DFT results

one-shot HSE06 on r²SCAN+rVV10 orbitals and geometries predicts that a free-standing (-101) film of 8 cation layers cut from monoclinic (P21/c) HfO2 (with 1 × (3 O replaced by 2 N) on each face per 35 Å² cell) (remark: this method missed its lab check; the k-mesh can miss a band edge) has a depth of the bulk valence band maximum below the average of the two surface vacuum levels of 7.75 eV.